Simulation summary

- the reaction Mo((CH3)3CN)2(N(CH3)2)2* + O* → Mo(CH3C(CH2)(CH3)N)((CH3)3CN)(N(CH3)2)2* + OH* on Mo(111): rev-vdW-DF2 (remark: this method puts whole depositions too far uphill) reaction energy (each species adsorbed separately) 0.35 eV
- bare Ru(0001) slab, reaction [C2H2N3]H* + Hf(NMe2)4 → [C2H2N3]Hf(NMe2)3* + HNMe2 (Hf(NMe2)4 = tetrakis(dimethylamido)hafnium) at a full inhibitor layer of 1,2,4-triazole (bound by triazole → C2H3N3*; 3.8 per nm²), less one molecule per cell,, 1.57 nm² cell: r2SCAN+rVV10 (remark: not checked against measurements) reaction energy (from the separated reactants to the adsorbed products) -1.90 eV